Ca₂In (space group Cmcm), under 1.5 GPa pressure | r²SCAN (remark: doubtful) | near-Fermi-level density of states (DOS, window half-width ≈ 0.2 eV): 0.653 states/eV per atom
SnPbAs₂ (space group R3m), in the SnSbAs₂ lattice | rVV10 | near-Fermi-level density of states (DOS, window half-width ≈ 0.2 eV): 0.530 states/eV per atom | ⟨vF⟩: 6.463 10⁵ m/s
CSe₂ (space group P3̄m1) | rVV10 | near-Fermi-level density of states (DOS, window half-width ≈ 0.2 eV): 0.696 states/eV per atom | ⟨vF⟩: 5.157 10⁵ m/s | structural energy difference relative to the Pnma form: 725.9 meV per atom
LiNbPt₂ (space group P4/mmm), biaxially strained by +2% in the (001) plane, cell otherwise fixed | WC | near-Fermi-level density of states (DOS, window half-width ≈ 0.2 eV): 0.631 states/eV per atom | ⟨vF⟩: 5.156 10⁵ m/s
TiNb₂Cu (space group P4mm) | PBEsol | near-Fermi-level density of states (DOS, window half-width ≈ 0.2 eV): 0.934 states/eV per atom | ⟨vF⟩: 3.397 10⁵ m/s
TiAgCu₂ (space group Pmm2), in the CoAgCu₂ lattice | HSE06 (remark: doubtful) | near-Fermi-level density of states (DOS, window half-width ≈ 0.2 eV): 0.346 states/eV per atom
LaZnSn₂ (space group P2₁/m), in the LaZnGe₂ lattice | SOGGA | near-Fermi-level density of states (DOS, window half-width ≈ 0.2 eV): 0.406 states/eV per atom
Pd₆NiBi (space group P4/mmm), ε_[001] = +2%, uniaxial | WC | near-Fermi-level density of states (DOS, window half-width ≈ 0.2 eV): 1.424 states/eV per atom | electron spin polarization in an energy window around EF: -45.87 % | maximum site-projected spin moment: 0.806 μB
ordered Sn₀.₅Ge₀.₅ (space group C2/m) | EV93 | near-Fermi-level density of states (DOS, window half-width ≈ 0.2 eV): 0.010 states/eV per atom
Fe₅Pt₂PdNi₂ (space group P4/mmm) | BLYP | near-Fermi-level density of states (DOS, window half-width ≈ 0.2 eV): 0.686 states/eV per atom | electron spin polarization in an energy window around EF: -52.37 % | maximum site-projected spin moment: 2.782 μB
Mn₂PtNiN (space group P4/mmm), under 10 GPa pressure | TM | near-Fermi-level density of states (DOS, window half-width ≈ 0.2 eV): 0.676 states/eV per atom | electron spin polarization in an energy window around EF: -3.82 % | maximum site-projected spin moment: 3.272 μB
Ti₄RuCo₄Ni (space group P4/mmm), (001) biaxial strain, ε = +1.5% | WC | near-Fermi-level density of states (DOS, window half-width ≈ 0.2 eV): 0.946 states/eV per atom
V2Pd3Pt3 (space group Pmmm) | PBEsol | near-Fermi-level density of states (DOS, window half-width ≈ 0.2 eV): 0.849 states/eV per atom | maximum site-projected spin moment: 0.434 μB | electron spin polarization in an energy window around EF: 31.39 %
MnAl₆Ge₂ (space group P6̄2m) | PBEsol | near-Fermi-level density of states (DOS, window half-width ≈ 0.2 eV): 0.385 states/eV per atom | shear modulus (VRH average): 50.99 GPa | VRH-averaged elastic modulus E: 129.5 GPa | single-crystal elastic constant C11: 173.3 GPa | single-crystal elastic constant C12: 68.12 GPa | single-crystal elastic constant C13: 60.56 GPa
HfZr₂NiSi₄ (space group Pm), (010) biaxial strain, ε = -0.75% | LDA | near-Fermi-level density of states (DOS, window half-width ≈ 0.2 eV): 0.538 states/eV per atom
Au₂Al (space group Immm), in the Cd₂Al lattice | LDA | near-Fermi-level density of states (DOS, window half-width ≈ 0.2 eV): 0.389 states/eV per atom | ⟨vF⟩: 9.641 10⁵ m/s
ε-Co₃N, (101̄0) biaxial strain, ε = -0.8% | HSE06 | near-Fermi-level density of states (DOS, window half-width ≈ 0.2 eV): 0.098 states/eV per atom | electron spin polarization in an energy window around EF: 27.91 % | maximum site-projected spin moment: 1.472 μB
Ti₃CoPd₂Ge₃ (space group Amm2), (001) biaxial strain, ε = +0.5% | LDA | near-Fermi-level density of states (DOS, window half-width ≈ 0.2 eV): 0.835 states/eV per atom
W2NbAl5 (space group I4/mmm), on the lattice of Ti2NbAl5 | optB88-vdW | near-Fermi-level density of states (DOS, window half-width ≈ 0.2 eV): 0.642 states/eV per atom
AlB2-type NbB2 (space group P6/mmm), +1.5% shear strain between [11-20] and [0001] | AM05 | near-Fermi-level density of states (DOS, window half-width ≈ 0.2 eV): 0.352 states/eV per atom | ⟨vF⟩: 8.070 10⁵ m/s
Co₂Pt₄AuNi (space group P4mm) | HSE12 | near-Fermi-level density of states (DOS, window half-width ≈ 0.2 eV): 0.301 states/eV per atom | electron spin polarization in an energy window around EF: -27.57 % | maximum site-projected spin moment: 2.484 μB
Pd4GeSi (space group P4/mmm) | r²SCAN | near-Fermi-level density of states (DOS, window half-width ≈ 0.2 eV): 0.325 states/eV per atom
Cr3Si-type Nb₃Rh | LDA | near-Fermi-level density of states (DOS, window half-width ≈ 0.2 eV): 0.809 states/eV per atom
Y3Ir (space group Cmcm), at 6 GPa | LDA | near-Fermi-level density of states (DOS, window half-width ≈ 0.2 eV): 1.087 states/eV per atom
CaCr2In4 (space group I4/mmm) | LDA (remark: not the ground state) | near-Fermi-level density of states (DOS, window half-width ≈ 0.2 eV): 0.684 states/eV per atom | electron spin polarization in an energy window around EF: -21.03 % | maximum site-projected spin moment: 3.310 μB
HfSn₂Te₆, two-dimensional crystal | r²SCAN (remark: doubtful) | near-Fermi-level density of states (DOS, window half-width ≈ 0.2 eV): 0.326 states/eV per atom
W₄Ru₂CoCu (space group Amm2) | r²SCAN | near-Fermi-level density of states (DOS, window half-width ≈ 0.2 eV): 0.630 states/eV per atom
CaPtGa₆ (space group P4/mmm), (001) biaxial strain, ε = +1% | PBEsol | near-Fermi-level density of states (DOS, window half-width ≈ 0.2 eV): 0.278 states/eV per atom | strain energy: 0.765 meV per atom | ⟨σ∥⟩ (tension positive): 0.876 GPa
Fe5Pb (space group P-3m1) | PBEsol | near-Fermi-level density of states (DOS, window half-width ≈ 0.2 eV): 0.678 states/eV per atom | electron spin polarization in an energy window around EF: -21.74 % | maximum site-projected spin moment: 2.456 μB
CrB-type ScSi (space group Cmcm), under 8 GPa pressure | r²SCAN | near-Fermi-level density of states (DOS, window half-width ≈ 0.2 eV): 0.461 states/eV per atom | ⟨vF⟩: 4.763 10⁵ m/s
MnCo₂Pb (space group Fm3̄m), ε_[001] = +0.75%, uniaxial | LDA | near-Fermi-level density of states (DOS, window half-width ≈ 0.2 eV): 0.375 states/eV per atom | ⟨vF⟩: 5.082 10⁵ m/s | electron spin polarization in an energy window around EF: 64.43 % | maximum site-projected spin moment: 3.065 μB
NiSnBiSb (space group Pm) | PBEsol | near-Fermi-level density of states (DOS, window half-width ≈ 0.2 eV): 0.537 states/eV per atom